Computed values

Rb2PtCl4F2 (No. 139); DFT-HSE06; theoretical E_g (direct): 3.22 eV
Cl2·H2O (No. 4); DFT-r2SCAN; mass density: 1.65 g cm⁻³; energy relative to competing phases: 26 meV/atom; energy of cohesion: 2.67 eV atom⁻¹